Computed values

r2SCAN run on La3NiSn (P6_3/mmc), (10-10) surface, thickness t = 6.4 Å finished: surface energy per unit area = 0.63 J/m²
LDA run on B2 ScCo, (110) surface, thickness t = 8.7 Å (remark: doubtful: it includes the strain energy of another functional's geometry) finished: surface energy per unit area = 2.07 J/m²
MACE-MPA-0 (machine-learned potential) run on ZrPd2Al5 (I4/mmm), (100) surface, thickness t = 8.2 Å finished: surface energy per unit area = 1.52 J/m²
PBEsol run on RuN2 (Pnnm), (100) surface, 8.1 Å film finished: surface energy per unit area = 2.60 J/m²
optPBE-vdW run on RbScHgBr6 (P312), (11-20) surface, thickness t = 14.1 Å (remark: doubtful: it includes the strain energy of another functional's geometry) finished: surface energy per unit area = 0.17 J/m²
vdW-DF-C09 run on orthorhombic KCNS, (010) surface, thickness t = 13.1 Å (remark: doubtful: it includes the strain energy of another functional's geometry) finished: surface energy per unit area = 0.37 J/m²
TM run on Ti4GaSn (P-6m2), (11-20) surface, thickness t = 4.6 Å (remark: doubtful: it includes the strain energy of another functional's geometry) finished: surface energy per unit area = 1.87 J/m²
r2SCAN run on ScSbTe3 (Pnma), (010) surface, thickness t = 6.3 Å finished: surface energy per unit area = 0.52 J/m²
r2SCAN run on BaPd4Ge4 (I4/m), (101) surface, thickness t = 8.3 Å finished: surface energy per unit area = 0.79 J/m²
r2SCAN run on Sc4InGaN2 (P-6m2), (11-20) surface, thickness t = 6.4 Å finished: surface energy per unit area = 1.48 J/m²
BEEF-vdW run on nickel monoboride (Pnma), (010) surface, thickness t = 8.9 Å (remark: doubtful: it includes the strain energy of another functional's geometry) finished: surface energy per unit area = 2.58 J/m²
HSE06 run on Hf6FeNi (I4/mmm), (100) surface, thickness t = 4.5 Å (remark: doubtful: it includes the strain energy of another functional's geometry) finished: surface energy per unit area = 1.69 J/m²